Simulation summary

tetragonal Ru2Al3 in I4/mmm, no. 139, randomly distributed Ru_Al substitutional defects, 6.0 per 100 lattice sites, or 10% of the Al sites, begun with parallel moments by LDA on PBEsol geometries => average local moment magnitude 0.01 μ_B, maximum absolute atomic magnetic moment 1.07 μ_B
amorphous phase of Ni60Al15O25, melt-quenched, begun with parallel moments by LDA on PBEsol geometries (remark: its elements have begun to separate, so it may depend on the cell's size; a learned potential made the glass) => mean magnitude of the local magnetic moments 0.35 μ_B, largest local magnetic moment magnitude 0.80 μ_B
cubic ScAl in Pm-3m, no. 221, disorder due to antisite defects, long-range order parameter 0.00, where 1 is ordered and 0 random, begun with parallel moments by DFT (PBEsol) (remark: the lattice partly rebuilt itself on relaxing; a cell changed shape, which a film might not allow; relaxed without spin) => average local moment magnitude 0.00 μ_B, maximum absolute atomic magnetic moment 0.02 μ_B
cubic OsSi in Pm-3m, no. 221, randomly distributed Os_Si substitutional defects, 6.1 per 100 lattice sites, or 12% of the Si sites, begun with parallel moments by DFT (PBEsol) (remark: relaxed without spin) => average local moment magnitude 0.00 μ_B, maximum absolute atomic magnetic moment 0.71 μ_B